Calculated properties

amorphous InGaZnO4 (cooled at 270 K/ps), O atom (bonded to 1 In, 1 Ga and 1 Zn; 3.67 Å from the defect) at an O vacancy holding one H (charge +1; as H on metal; the missing O was bonded to 2 In and 2 Zn; nearest metals In at 1.9 Å, In at 2.4 Å, Zn at 2.8 Å, Zn at 2.8 Å and Zn at 3.0 Å) by r2SCAN (remark: such values missed their lab check; a learned potential made the glass) → NQCC C_Q for ¹⁷O 5.02 MHz, electric-field-gradient (EFG) asymmetry η 0.19
amorphous indium gallium oxide with an atomic In:Ga ratio of 3:1, O atom (bonded to 3 In and 1 Ga; 2.91 Å from the defect) (the higher in coupling of 2 such) at an O vacancy holding one H (charge +1; as H on metal; the missing O was bonded to 3 In and 1 Ga; nearest metals In at 2.0 Å, In at 2.2 Å, In at 2.3 Å, Ga at 2.9 Å and In at 3.7 Å) by r2SCAN (remark: such values missed their lab check; a learned potential made the glass; the sign means little, as η is near 1) → NQCC C_Q for ¹⁷O 2.86 MHz, electric-field-gradient (EFG) asymmetry η 0.98
amorphous oxide with a metal composition of In:Ga:Zn = 1:2:1, O atom (bonded to 1 In and 2 Ga at 1.80 to 2.09 Å), no defects, quench #4 by LAK on r²SCAN geometries (remark: such values missed their lab check; a learned potential made the glass) → NQCC C_Q for ¹⁷O 6.27 MHz
amorphous oxide with a metal composition of In:Ga:Zn = 4:2:3, O atom (bonded to 2 In and 1 Zn; 3.82 Å from the defect) at interstitial H (charge +1; as a hydroxyl; nearest metals Zn at 2.5 Å, In at 2.6 Å, Ga at 2.6 Å, In at 3.3 Å and Ga at 3.4 Å) by HSE06 on r²SCAN geometries (remark: such values missed their lab check; a learned potential made the glass; includes a lasting rearrangement of the glass) → NQCC C_Q for ¹⁷O -3.72 MHz